Computed values

At the r2SCAN-L level, Mg2Mo2C (P-3m1) shows a spontaneous magnetization of 0.00 T and an unsigned degree of spin polarisation at E$_{F}$ of 0.00 %.
At the r2SCAN level, FeAl (P4/mmm) shows a spontaneous magnetization of 0.00 T, an unsigned degree of spin polarisation at E$_{F}$ of 0.00 % and an energy by which FM order is favored over the best competing order of -180 meV per magnetic atom.